LDA run on GeSi3 (P-4m2) (remark: doubtful: it includes the strain energy of another functional's geometry) finished: energy of formation = 0.01 eV/atom
LDA run on monoclinic Sn3STe2 (Cm, monoclinic) (remark: doubtful: it includes the strain energy of another functional's geometry) finished: energy of formation = -0.31 eV/atom
r2SCAN run on CaAgGa3 (I-4m2) finished: energy of formation = -0.40 eV/atom
HSE06 run on YInHf2O7 (Imma) finished: energy of formation = -3.08 eV/atom
vdW-DF2 run on hexagonal PdSe2 (P6_3/mmc, hexagonal) finished: energy of formation = -0.01 eV/atom
MS-B86bl run on monoclinic Sr2Mn2CP2 (C2/m, monoclinic) (remark: doubtful: it includes the strain energy of another functional's geometry) finished: energy of formation = -0.51 eV/atom
MACE-MPA-0 (machine-learned potential) run on AcCd2BiO6 (R3), R3 order with 40% unlike pairs finished: energy of formation = -1.70 eV/atom
SCAN+rVV10 run on trigonal CoAg4Cu3 (P3m1, trigonal) (remark: doubtful: it includes the strain energy of another functional's geometry) finished: energy of formation = 0.18 eV/atom
MACE-MPA-0+D3(BJ) (machine-learned potential) run on InGaZnO4 (R3m) finished: energy of formation = -1.85 eV/atom
r2SCAN run on orthorhombic RuSiO4 (Cmmm, orthorhombic) finished: energy of formation = -1.95 eV/atom
r2SCAN run on trigonal SrB2F8 (P-3m1, trigonal) (remark: doubtful: it includes the strain energy of another functional's geometry) finished: energy of formation = -3.42 eV/atom; vs measured: SrB2F8 (phase not stated): formation enthalpy -921 kcal/mol (298 K)
r2SCAN run on orthorhombic CdZn4SeTe4 (Imm2, orthorhombic) finished: energy of formation = -0.61 eV/atom
MACE-MPA-0 (machine-learned potential) run on hexagonal Sb3Se3O (P6_3/m, hexagonal) finished: energy of formation = -0.49 eV/atom
LDA run on hexagonal WMo2Se6 (P-6m2, hexagonal) (remark: doubtful: it includes the strain energy of another functional's geometry) finished: energy of formation = -0.67 eV/atom
LDA run on monoclinic In6AlAs2Bi5 (Cm, monoclinic) (remark: doubtful: it includes the strain energy of another functional's geometry) finished: energy of formation = -0.02 eV/atom
SevenNet-0+D3(BJ) (machine-learned potential) run on rhombohedral CdSiCl6 (R-3, rhombohedral) finished: energy of formation = -1.09 eV/atom